DFT results

* gas-phase dissociative ionization e⁻ + SeH(vinyl) → SeH + C2H3⁺ + 2 e⁻: PBE0-D3(BJ)//ωB97X-D3(BJ) (remark: not checked against measurements) thermochemical onset at 0 K 11.80 eV
* the gas-phase dissociative ionization e⁻ + MnH(CO)3 → MnH(CO)2 + CO⁺ + 2 e⁻: CCSD(T)//ωB97X-D3(BJ) (remark: not checked against measurements; some of this molecule's thresholds have a large triples correction; a ground state's spin is unsure; spin-contaminated) thermochemical onset at 0 K 15.05 eV
* gas-phase dissociative ionization e⁻ + ZnEtI → ZnI⁺ + C2H5 + 2 e⁻: PBE0-D3(BJ)//ωB97X-D3(BJ) (remark: not checked against measurements) thermochemical onset at 0 K 11.03 eV
* gas-phase dissociative electron attachment e⁻ + ZnMeI → ZnI⁻ + CH3: ωB97M-V//ωB97X-D3(BJ) (remark: not checked against measurements) thermochemical onset at 0 K 0.75 eV
* the gas-phase dissociative ionization e⁻ + BuPO3H2 → CH3CH2CH2CH2PO2OH + H⁺ + 2 e⁻, parent molecule: butylphosphonic acid: CCSD(T)//ωB97X-D3(BJ) (remark: not checked against measurements) thermochemical onset at 0 K 18.51 eV
* loss of H⁻ from SiH2I on gas-phase electron attachment to leave neutral SiHI: PBE0-D3(BJ)//ωB97X-D3(BJ) (remark: not checked against measurements) thermochemical onset at 0 K 1.98 eV
* gas-phase dissociative electron attachment e⁻ + Si(nPr)F3 → Si(nPr)F2⁻ + F: r2SCAN-D4//ωB97X-D3(BJ) (remark: not checked against measurements) thermochemical onset at 0 K 5.45 eV
* the gas-phase ion-pair formation e⁻ + SnBr2I → SnBrI⁺ + Br⁻ + e⁻: PBE0-D3(BJ)//ωB97X-D3(BJ) (remark: not checked against measurements) thermochemical onset at 0 K 7.30 eV